Computed values

When β-Ga2O3 (space group C2/m) doped with 9.5×10²⁰ cm⁻³ Ti substituting for 2.5% of the Ga (ordered neutral dopants, site CN = 6 (O neighbors), undoped-host lattice (r2SCAN), w/o SOC) is calculated with TASK on r2SCAN geometries (remark: not checked against measurements), the calculated mean energy of the majority-spin Ti d level in the gap (above the valence band edge) is 3.93 eV, the calculated bottom of the majority-spin Ti d level in the gap (above the valence band edge) is 3.92 eV, the calculated top of the majority-spin Ti d level in the gap (above the valence band edge) is 3.93 eV, the filling of the majority-spin Ti d level in the gap is 99 % and the share on Ti of the majority-spin Ti d level in the gap is 89 %.